formula, symmetry, functional, result
Ag2SnSbTe4, P2/m, r2SCAN+rVV10, d_NN(Ag–Te) 2.96 Å; d_NN(Sb–Te) 3.07 Å; d_NN(Sn–Te) 3.07 Å
SrPb2PtO6, P21/c, DFT-r2SCAN, d_NN(Pt–O) 1.98 Å; d_NN(Pb–O) 2.32 Å; d_NN(Sr–O) 2.41 Å
Li3AgS2, Ibam, DFT-r2SCAN, d_NN(Ag–S) 2.35 Å; d_NN(Li–S) 2.43 Å
Ca2MgZnN, P4/mmm, DFT-r2SCAN, d_NN(Mg–N) 2.10 Å; d_NN(Ca–N) 2.47 Å; d_NN(Ca–Zn) 3.24 Å
Mg5Au3, I4/mcm, DFT-r2SCAN, shortest Au–Au bond length 2.67 Å; shortest Mg–Mg bond length 2.67 Å; d_NN(Mg–Au) 2.76 Å
Cu3Mn3S8, R-3m, DFT-r2SCAN, d_NN(Cu–S) 2.25 Å; d_NN(Mn–S) 2.36 Å
Sr3SnSe4, P4/mmm, r2SCAN+rVV10, d_NN(Sn–Se) 3.06 Å; d_NN(Sr–Se) 3.06 Å
Hf2ZrPd, P4/mmm, DFT-r2SCAN, d_NN(Hf–Pd) 2.87 Å; d_NN(Hf–Zr) 3.11 Å